* ordered Hf0.5Zr0.5O2 (space group No. 7), W_Hf–O_i center, polar orthorhombic phase, Hf and Zr in alternate (001) planes, charge 0, on the O site with 2 Hf at 2.04 to 2.13 Å and 1 Zr at 2.17 Å, atom: Zr with 8 O at 2.01 to 2.39 Å, 2.4 Å from the defect: r2SCAN ΔSCF (remark: such values missed their lab check, which had only other elements) Zr 3d core-level binding energy shift from the defect-free crystal -0.15 eV, Zr 3d BE shift due to initial-state effects, relative to the perfect lattice -0.12 eV, core-hole screening component of the zirconium 3d XPS chemical shift vs. the defect-free crystal -0.03 eV
* Ga1 N1, Pt_i defect, in its lowest form at each charge: DD-r2SCAN (remark: not checked against measurements) ε(+/0) − Ev 1.43 eV, pressure coefficient of the (+1/0) transition level relative to the valence band maximum 2 meV/GPa, pressure coefficient of EC − ε(+1/0) 35 meV/GPa
* interstitial H in non-crystalline Ga-Zn oxide of metal ratio Ga:Zn = 2:1, mean over 12 sites with 2 Ga around the hydroxyl's O, Fermi level at the conduction band minimum, against ½H2: HSE06 (remark: a learned potential made the glass; not checked against measurements) charged-state formation energy (q = +1) 0.03 eV
* gaseous NCl2⁺, singlet, cation of: nitrogen dichloride: ωB97M-V//ωB97X-D3(BJ) singlet–triplet electronic energy gap (ET − ES) 0.57 eV
* Ge–H bond scission by HF2⁻(aq) in the SiGe model cluster Ge(SiH3)3–H, 3 further explicit waters, etchant at 1 mol/L, direct path with no adduct: B3LYP-D4/C-PCM (remark: this method missed its lab check; ωB97M-V's barriers for Ge and SiGe are far above those from measured etch rates) ΔG at 25 °C from the lower to the upper of the two points defining the ωB97M-V barrier 141.6 kJ mol⁻¹
* Q³ α-cristobalite SiO2(101) surface (4.9 SiOH nm⁻²), band of the antisymmetric Si-O stretch of O bonded to two Si (one mode per cell) at the reacting site before the step O-SiH2I* + H2O → O-SiH2(OH)* + HI (earlier: SiH2I2 binds at O-H and loses I as HI), 1.6 nm² cell: GGA-PBEsol mean length of the bonds involved in the stretch 1.621 Å
* the first transition state in the aqueous cleavage of the Si-O bond of Si(OH)2F-OSi(OH)3 (a cluster model of SiO2) by water, 3 further explicit waters, in pure water, associative path; at this point: Si-O forms: B3LYP-D4/C-PCM Si–O_LG distance (LG: leaving group) 1.622 Å, absolute value of the imaginary frequency 156 1/cm, Si-O distance (forming bond) 2.248 Å, ∠(incoming group···central atom–leaving group) 83 deg
* Ti-N cleavage by aqueous HF2⁻ etchant on surface-oxidized Ti nitride (surface cluster model Ti(OH)3-NHTi(OH)3), 3 further explicit waters, etchant at 1 mol/L, a path on which the metal first binds the new group: PBE0-D3(BJ)/SMD//B3LYP-D4 (remark: this method missed its lab check; includes the metal's uptake of water; the metal may hold too few waters; forms with a further bridge, which can be much lower, were left out) Gibbs free energy change from the separated reactants to the product complex at 25 °C -106.0 kJ mol⁻¹
* surface reaction Rh(CO)4_ads → Rh(CO)3_ads + CO_ads over Rh(111): harmonic transition-state theory on rev-vdW-DF2 (remark: this method missed its lab check on barriers; no saddle, as the path falls straight to the products) log10 of the reverse rate constant in s⁻¹ at 300 °C, per site at unit coverages 7.7
* monoclinic (P21/c) ZrO2 with Y on 6.25% and Ti on 3.12% of cation sites and compensating vacancies on 1.56% of O sites, stress-free, one quasi-random Zr29Y2TiO63 cell: r2SCAN+rVV10 unit-cell angle β 99.2 deg, volume per cation 35.29 Å³
* first saddle point along the path for aqueous-phase Si–N cleavage by H2PO4⁻ in a Si(NHSiH3)2F–NHSiH3 cluster representing silicon nitride, 3 further explicit waters, etchant at 1 mol/L, associative path; at this point: Si-O forms: B3LYP-D4/C-PCM Si–N_LG distance (LG: leaving group) 1.748 Å, absolute value of the imaginary frequency 59 1/cm, Si-O distance (forming bond) 2.436 Å, ∠(incoming group···central atom–leaving group) 88 deg
* a-InGaZnO4 model prepared by cooling at 270 K/ps, O atom (bonded to 2 In and 2 Zn; 2.57 Å from the defect) at interstitial H (charge -1; as H on metal; nearest metals Zn at 1.7 Å, In at 1.8 Å, Ga at 2.5 Å, Zn at 3.3 Å and Zn at 3.3 Å): LAK on r2SCAN geometries (remark: such values missed their lab check; a learned potential made the glass; usually not the lowest form at this charge) C_Q (e²qQ/h) of ¹⁷O -1.28 MHz
* gas-phase reaction AgI → Ag + I: CCSD(T)//PBE0-D3(BJ) reaction enthalpy for bond cleavage at 298 K 231.0 kJ mol⁻¹
* gas-phase reaction WO2Cl2 + SiH4 → WO2HCl + SiH3Cl: CCSD(T)//PBE0-D3(BJ) (remark: not checked against measurements) ΔH‡ (298 K), one step, relative to separated reactants 106.8 kJ mol⁻¹
* gas-phase reaction Te(iBu)2 → Te(iBu) + iBu: a collision-limit estimate on ωB97M(2)//PBE0-D3(BJ) (remark: not checked against measurements) upper limit of log10 k∞ (k∞ in s⁻¹) at 200 °C -4.8, upper limit of log10 k∞ (k∞ in s⁻¹) at 300 °C -0.4, upper limit of log10 k∞ (k∞ in s⁻¹) at 400 °C 2.7
* the gas-phase reaction V(NtBu)(OEt)3 → V(NtBu)(OEt)2 + OEt: r2SCAN-D4//PBE0-D3(BJ) (remark: not checked against measurements) reaction enthalpy for bond cleavage at 298 K 364.7 kJ mol⁻¹
* W(110) without adsorbates, one impact of a neutral 25 eV Ar atom, incident along the normal, on a line that passes 1.57 Å from W at the top and 1.69 Å from W at the top, slab at 0 K, depths below the host's highest atom, negative above it: r2SCAN molecular dynamics (remark: one trajectory, not a mean) nearest-neighbor distance dNN of the projectile at 35 fs 1.79 Å, nearest-neighbor distance dNN of the projectile at 61.9 fs 2.18 Å, nearest-neighbor distance dNN of the projectile at 78.2 fs 2.79 Å, nearest-neighbor distance dNN of the projectile at 91.7 fs 3.19 Å, nearest-neighbor distance dNN of the projectile at 117.5 fs 4.12 Å, nearest-neighbor distance dNN of the projectile at 130.5 fs 4.64 Å
* surface reaction TiF4(ads) + AlI2(ads) → AlFI2(ads) + TiF3(ads) on Al-terminated Al3Ti(110): harmonic transition-state theory on RPBE//rev-vdW-DF2 log10 of the forward rate constant in site⁻¹ s⁻¹ at 200 °C and unit coverages 5.9, log10 of the forward rate constant in site⁻¹ s⁻¹ at 300 °C and unit coverages 7.2, log10 of the forward rate constant in site⁻¹ s⁻¹ at 400 °C and unit coverages 8.1, log10 of the reverse rate constant in s⁻¹ at 300 °C, per site at unit coverages 10.9
* a-Si3N4 with an areal density of 4.3 per nm² for NH2 and 4.3 per nm² for NH, reaction N-H* + MoO2(acac)2 → N-MoO2(acac)* + Hacac (MoO2(acac)2 = bis(acetylacetonato)dioxomolybdenum) at a full inhibitor layer of acetic acid (bound by AcOH + NH2* → C2H3O2* + NH3; 4.3 per nm²), less one molecule per cell,, 1.16 nm² cell: rev-vdW-DF2//r2SCAN+rVV10 (remark: not checked against measurements; crowded by its periodic images; its edge-sharing tetrahedra may be unusually reactive; one patch of a glass that a learned potential made; the slab has a lower form) Ea from the adsorbed state 1.57 eV
* a-HfO2 (6.7 OH/nm²), Si atom (bonded to H and 3 C) of intact adsorbed SiHMe3, coverage 0.84 per nm²: PBEsol ΔSCF on r2SCAN+rVV10 geometries (remark: not checked against measurements; one small patch, and a learned potential made the glass) core-level Si 2p3/2 binding-energy shift (relative to Si bonded to H and 3 C in gaseous SiHMe3) -0.67 eV
* a-Al2O3 (7.2 OH/nm²), MoO2Cl2 adsorbed on a full inhibitor layer of tris(dimethylamino)(methyl)silane (bound by SiMe(NMe2)3 + H* → SiC5H15N2* + C2H7N; 1.8 per nm²), 1.11 nm² cell: transition-state theory on HSE06-D3(BJ)//r2SCAN+rVV10 (remark: not checked against measurements; one patch of a glass that a learned potential made; the slab has a lower form; with estimated vibrations) Arrhenius activation energy for molecular desorption (400 °C) 1.22 eV, lg(k_des/s⁻¹), molecular desorption, T = 250 °C 6.2, lg(k_des/s⁻¹), molecular desorption, T = 400 °C 8.9, lg(k_des/s⁻¹), molecular desorption, T = 550 °C 10.5
* gaseous AlMe(NMe3), name: methyl(trimethylamine)aluminium: binary-encounter-Bethe (BEB) theory on Hartree-Fock orbitals with an ωB97M-V threshold (remark: not checked against measurements) peak electron-impact total ionization cross section (TICS) 17.5 Å², electron energy at the peak of the ionisation cross section 66 eV
* the reaction OH* → H* + O* on Mo/Si-terminated tetragonal MoSi2(110): RPBE//rev-vdW-DF2 (remark: not checked against measurements) reaction energy with each species adsorbed separately -0.28 eV
* N + Zn system (two neutral atoms in free space), lowest electronic state found: scalar-relativistic r2SCAN highest occupied orbital eigenvalue εH at 0.9 Å -6.41 eV, highest occupied orbital eigenvalue εH at 1 Å -6.32 eV, highest occupied orbital eigenvalue εH at 1.1 Å -6.56 eV, highest occupied orbital eigenvalue εH at 1.2 Å -6.25 eV, highest occupied orbital eigenvalue εH at 1.3 Å -5.95 eV, highest occupied orbital eigenvalue εH at 1.4 Å -5.68 eV
* bare Ru(0001), reaction Hf(NMe2)4 → C8H23HfN4* + H* (by C-H scission; Hf(NMe2)4 = tetrakis(dimethylamido)hafnium) at a full inhibitor layer of isopropanol (bound by iPrOH → C3H7O* + ½ H2; 3.8 per nm²), less one molecule per cell,, 1.57 nm² cell: rev-vdW-DF2//r2SCAN+rVV10 (remark: not checked against measurements; no path to this product was searched; the inhibitors move aside, over an unknown barrier) reaction energy to the adsorbed products, relative to the separated reactants -0.92 eV
* reaction MoH2Cp2* → MoH2(Cp)* + (Cp)* on Mo(110) precovered with 6.8 O per nm², 1.75 nm² cell: r2SCAN+rVV10//rev-vdW-DF2 (remark: the same calculation in rev-vdW-DF2 missed its lab check on clean surfaces' barriers; the clean surface was searched harder than the layer; the clean surface's value is doubtful) TS energy shift, covered minus clean surface, gas-referenced 1.40 eV
* V_O defect in the interface region of a-Al2O3 on a-SiO2, 0.6 Å into the amorphous Al2O3 from interface 1, total charge 0, reaction: the O vacancy + H2 → 2 H on its cations: r2SCAN+rVV10 (remark: one path at one site in one model; not checked against measurements) initial-state energy on the reaction path, measured from the bare neutral site and isolated H2 0.59 eV, saddle-point energy relative to the neutral site and H2 at infinite separation 1.26 eV, energy change from the isolated neutral site and gaseous H2 to the final state -0.55 eV
* tetragonal TaNi3, (110) top surface, current along [1-11], single crystal with fully diffuse surfaces: r2SCAN + a Boltzmann size-effect model (remark: not checked against measurements; its bulk resistivity comes from a calculation that missed its lab check) 295 K resistivity of a 5 nm-thick film 26.4 μΩ·cm, 295 K resistivity of a 10 nm-thick film 18.8 μΩ·cm, 295 K resistivity of a 20 nm-thick film 14.6 μΩ·cm
* N on O's site in amorphous In-Ga-Zn oxide (In:Ga:Zn = 3:1:1), at an O site originally bonded to In at 2.06 Å, In at 2.06 Å, In at 2.17 Å: DD-PBE0 (remark: a learned potential made the glass; not checked against measurements, and a related check on crystals missed; a single hole may be bound too weakly; one site in one model) Ec − ε(+/0) 0.93 eV, Ec − ε(0/-) 0.79 eV, ε(+/0) − Ev 2.07 eV, ε(0/-) − Ev 2.21 eV
* transition state of the gas-phase reaction Hf(N(CH3)2)3Cp + cyclo[OSiH2OSiH2] → Hf(OSiH2OSiH2N(CH3)2)(N(CH3)2)2Cp, singlet path, step 2 of 2; second reactant: a molecular model of a siloxane ring of two Si; surface modeled: silica: ωB97X-D3(BJ) Si-N bond distance (bond that forms during the reaction) 1.87 Å, Si-N Mayer bond order (bond formed by the reaction) 0.77
* gas-phase reaction SiH3(nPr) → SiH2 + C3H8: ωB97M(2)//PBE0-D3(BJ) 298 K reaction enthalpy 222.2 kJ mol⁻¹
* aqueous conversion of [In(C2H3O3)(H2O)4]²⁺ (octahedral, singlet, ligand bound by 1 alcohol OH and 1 carboxyl O, protonated at coordinated alcohol O) to [In(C2H3O3)(H2O)5]²⁺ (pentagonal bipyramidal, singlet, ligand bound by 2 carboxyl O, protonated at alcohol O), balanced by liquid water; ligand, in any protonation state: glycolate: ωB97M-V/SMD//B3LYP-D4 with no outer waters (remark: not checked against measurements) standard Gibbs energy change (ΔG°, 25 °C) -0.6 kJ mol⁻¹